coincidence interface of NiAl(110) with bcc Ta(110), coincidence lattice with 2:3 surface cells, θ = 0°, ε(Ta) = 0.1%, 0.1% by r2SCAN+rVV10 (remark: not checked against measurements; an idealized interface) → work of cleaving inside the NiAl, leaving its interfacial layer attached 4.00 J m⁻²